MgCdSi2P4 (I-4), +1.2% biaxial strain in the (001) plane by DFT-LDA => energy relative to the unstrained cell 1.720 meV/atom, mean in-plane stress, positive in tension 1.085 GPa